Simulation summary

Task: estimate the r2SCAN+D3(BJ) result for Au2As2SeS [No. 7] (remark: doubtful: the cell and its end members may not have kept one structure).
Answer: ΔE_mix vs. Pca21 AuAsS and Pca21 AuAsSe 0.678 meV/atom